Calculated properties

At the DFT-r2SCAN level, copper incorporated on the mercury sublattice (Cu_Hg) (next to 3 S and 1 Te) in Hg2Cd2S3Te (#6) (substitution level 1/8) shows a substitution energy of 0.3 eV.
According to DFT-HSE06, neutral mercury on the tellurium site (Hg_Te) (site 3 of 5) in Zn3Hg2Te5 (#8) (simulation box of 30 atoms) has a calculated gap between filled and empty levels of 0.000 eV.
At the DFT-PBEsol level, a neutral tellurium-site vacancy (V_Te) (site 1 of 7) in Cd5Pb2Te7 (#1) (28 atoms per supercell, pure elements as reference) shows a defect formation energy of 2.3 eV.
At the r²SCANh level, fluorine incorporated on the oxygen sublattice (F_O) (site 2 of 5) in SiO2 (#36) (substitution level 1/16) shows a calculated widest gap near the Fermi level of 5.079 eV, a calculated gap between filled and empty levels of 1.227 eV, a net spin moment of the cell of 1 μB and a largest spin moment on one atom of 0.080 μB. Experiment gives undoped SiO2 (phase not stated) a band gap of 9.0 eV (300 K).
According to HISS, a (101)-oriented surface of PtTl2Cl4Br2 (#139) (17.1 Å thick) has an ionization energy of 7.8 eV.
According to DFT-r2SCAN, a neutral tantalum-site vacancy (V_Ta) in TiTa3Mg4N8 (#166) (simulation box of 32 atoms) has a mean outward shift of the defect site's first shell of neighbours of 0.091 Å and a largest shift of a host atom of 0.292 Å.
According to mBEEF, a (001)-oriented surface of Sn4Pt3 (#12) (16.2 Å thick) (remark: doubtful: it includes the strain energy of another functional's geometry) has a surface energy of 0.8 J/m2.
According to SOGGA, U4SbPN4 (Cmmm) has a volume of 16 Å³/atom.
According to DFT-PBEsol, phosphorus incorporated on the nitrogen sublattice (P_N) in GaCa3N (#221) (substitution level 1/7) (remark: doubtful: the average over energy may be far from the value at the Fermi level itself, and can even change the other way) has a density of states within about 0.4 eV of the Fermi level of 0.705 states/eV per atom.
At the rev-vdW-DF2 level, RuLa (#194) (remark: doubtful: it includes the strain energy of another functional's geometry) shows an energy of formation of -0.1 eV/atom.
According to OFR2, gold incorporated on the copper sublattice (Au_Cu) (4-fold site) in Cu3PdLa2As4 (#21) (substitution level 1/9) (remark: doubtful: it includes the strain energy of another functional's geometry) has a substitution energy of 0.1 eV.
According to DFT-r2SCAN, Sb substituting for Sn in TiSnTe4 (I-4) (1 in 5) has a lattice constant a of 6.264 Å, a lattice constant c of 11.56 Å, a mean distance from the doped site to its 4 nearest neighbours of 2.831 Å and a change in volume per atom of 0.056 %.
At the MACE-MPA-0 (machine-learned potential) level, GeCr2VSe6 (R3) shows an elastic constant C44 of 31.10 GPa, a Poisson's ratio (Hill average) of 0.295, a longitudinal speed of sound in a polycrystal of 4.089 km/s, a transverse speed of sound in a polycrystal of 2.205 km/s and an elastic Debye temperature of 265.3 K.
At the DFT (LDA) level, a neutral niobium-site vacancy (V_Nb) in AlIrFeNb (#216) (32 atoms per supercell, pure elements as reference) shows a defect formation energy of 2.0 eV.
At the DFT-HSE06 level, iron incorporated on the cobalt sublattice (Fe_Co) in Pd7Co (#12) (substitution level 1/4) shows a density of states within about 0.4 eV of the Fermi level of 0.504 states/eV per atom, a spin polarisation near the Fermi level of -54.04 %, a net spin moment of the cell of 20.82 μB and a largest spin moment on one atom of 3.839 μB.
According to DFT-PBEsol, PbSnSSe (R-3m) has a volume of 26 Å³/atom.
According to PET-MAD-S 1.6 (machine-learned potential), CaPdAlGe (R3m) has a volume of 21 Å³/atom.
At the DFT-PBEsol level, a (001)-oriented surface of Zr2N (#141) (9.5 Å thick) shows a calculated band gap of 0.0 eV.
At the GAM level, Al2CaTe4 (#125) shows a static permittivity of 18.
According to DFT-HSE06, silicon incorporated on the indium sublattice (Si_In) in InAgYCa (#216) (substitution level 1/8) has a density of states within about 0.4 eV of the Fermi level of 0.385 states/eV per atom.
At the MS1 level, the (110) surface of Ca4ZnO5 (I4) (10.4 Å film) shows an ionization energy of 3.5 eV.
At the DFT-HSE06 level, neutral interstitial aluminum (Al_i) in Al3Ir2La (#63) (24 atoms per supercell, pure elements as reference) (remark: doubtful: it includes the strain energy of another functional's geometry) shows a defect formation energy of 1.8 eV.
According to DFT-r2SCAN, SrNi4Ga2 (I4/mcm) has a volume of 15 Å³/atom.
According to DFT-PBEsol, a (100)-oriented surface of WHfO4 (#129) (3.5 Å thick) (remark: doubtful: the cells may differ in a second way, such as a distortion that only some of them made, so their differences needn't come from the stated change) has an electron affinity of 3.6 eV.
According to DFT-PBEsol, gold incorporated on the silicon sublattice (Au_Si) in orthorhombic MgSiN2 (25% Au doping) (remark: doubtful: the cells may differ in a second way, such as a distortion that only some of them made, so their differences needn't come from the stated change) has a net spin moment of the cell of 0.276 μB and a largest spin moment on one atom of 0.059 μB.
At the EAM (force field) level, NiWTi2 (#65) shows an elastic constant C44 of 97.13 GPa, a Poisson's ratio (Hill average) of 0.324, a longitudinal speed of sound in a polycrystal of 5.259 km/s, a transverse speed of sound in a polycrystal of 2.683 km/s and an elastic Debye temperature of 358.3 K.
At the BEEF-vdW level, bromine incorporated on the sulfur sublattice (Br_S) in MoSTe (#62) (substitution level 1/8) (remark: doubtful: it includes the strain energy of another functional's geometry) shows a substitution energy of 1.6 eV.
According to r²SCAN+D4, a (11-20)-oriented surface of BiKTe2 (#166) (9.0 Å thick) has an electron affinity of 3.1 eV.
According to SG4, PdMg5 (#123) has a density of states within about 0.2 eV of the Fermi level of 0.348 states/eV per atom.
According to rMS-RPBEl, a (11-20)-oriented surface of CrRbF6 (#148) (11.3 Å thick) has an electron affinity of 7.6 eV.
At the HSEsol level, InTl5S4 (#12) shows a calculated band gap of 0.8 eV.
At the GAM level, lead incorporated on the iridium sublattice (Pb_Ir) in IrSc6Te2 (#157) (substitution level 1/6) shows a density of states within about 0.4 eV of the Fermi level of 0.990 states/eV per atom.